V4NiPd2 intermetallic (Cmmm) by DFT-r2SCAN => D_calc 8.344 g/cm³, average distance from each atom to its closest neighbor 2.367 Å, a-axis lattice constant 4.981 Å, unit-cell parameter b 8.309 Å, c-axis lattice parameter 4.571 Å, mean bond length at the Ni site for 12-fold coordination 2.614 Å
Co5Al6 intermetallic (C2/m), Cd(Al) (12-fold site), 1/18 substitution by DFT-r2SCAN => D(E) averaged from about 0.4 eV below to about 0.4 eV above EF 0.415 states/eV per atom
Ti3Sn2N5 (titanium tin nitride) (C2/m), (1 0 0) face, 20.0-Å-thick slab by DFT-PBEsol => WF 3.82 eV
BaV2O6 (barium metavanadate) (C2/m), F(O) (site 2 of 3), 1/36 substitution by DFT-r2SCAN => M_tot per cell 1 Bohr magnetons, maximum local spin moment 0.519 Bohr magnetons
Sc6Ag5Sn (Immm) by r2SCAN+D3(BJ) => ΔEf -0.38 eV/atom
Zr2Pt2GaSb (zirconium platinum gallium antimonide) (I-42d) by DFT-HSE06 => electron effective mass m* 0.81 m₀
Pd6SnTe2 (palladium tin telluride) (P-62m), (10-10) face, 6.4-Å-thick slab by DFT-PBEsol => D(E) averaged from about 0.2 eV below to about 0.2 eV above EF 0.525 states/eV per atom
La3AuS6 (lanthanum gold sulfide) (P-1), Y(La) (7-fold site), 1/9 substitution by DFT-PBEsol => substitution energy E_sub 0.26 eV